Calculated properties

Within r²SCAN, orthorhombic Mn₂AuAl (space group Pmmm, no. 47) (-1.5% isotropic strain within the (001) plane) is found to have a magnetization M of 1.7 μB/atom.